First-principles data

With r2SCAN+rVV10//rev-vdW-DF2, we obtain for the surface reaction Ir(cyclo[C(CHCH3)CHCHCHCH])(CO)2_ads → Ir(CO)2_ads + cyclo[C(CHCH3)CHCHCHCH]_ads on Ir(111) (remark: this method puts whole depositions too far uphill) a ΔE of reaction with adsorbates at infinite separation of -0.08 eV.